{"compound": "triclinic Mg2Hf5O12", "space_group": "P-1", "method": "DFT-r2SCAN", "remark": "without LO-TO splitting", "maximum zone-center phonon frequency (no LO-TO splitting) [cm^-1]": 769}
{"compound": "monoclinic W2O3(PO4)2", "space_group": "P2_1/c", "method": "r2SCAN+U", "computed band gap [eV]": 3.2}
{"compound": "tetragonal TiCl3F", "space_group": "I4_1/a", "method": "DFT-r2SCAN", "incompressibility [GPa]": 8}
{"compound": "trigonal Bi4GeS7(10-13) slab", "space_group": "P-3m1", "method": "r2SCAN+rVV10", "surface energy per unit area [J/m²]": 0.4}
{"compound": "rhombohedral Lu6Zr13N20", "space_group": "R-3m", "method": "DFT-r2SCAN", "crystallographic density D_x [g/cc]": 8.58, "decomposition energy ΔE_d (compound minus competing phases) [meV per atom]": 58, "E_coh [eV atom⁻¹]": 6.94, "D(E_F) [per eV per atom]": 0.20}
{"compound": "tetragonal K2Ca4AuSnSb2", "space_group": "I4/mmm", "method": "r2SCAN+rVV10", "computed band gap [eV]": 0.0}
{"compound": "orthorhombic strontium hafnate", "space_group": "Pnma", "method": "DFT-r2SCAN", "self-trapping energy E_ST of a hole [eV]": 0.56, "self-trapped hole (STH) level above E_v [eV]": 1.63}
{"compound": "tetragonal LaLu3Pa4O16(112) slab", "space_group": "P-4m2", "method": "DFT-r2SCAN", "surface energy per unit area [J/m²]": 0.9}